Simulation summary

DFT-PBEsol run on ordered In0.2Ga0.8P (I-4) finished: bulk modulus K = 81 GPa